Computed values

compound & space group & theory & HSE06 overall share of valence-band-edge spins along a single axis [%] & valley splitting at the valence band maximum (HSE06) [meV] \\
\hline
SbPoI & R3m & HSE06 with spin-orbit coupling & 50 & 0.000 \\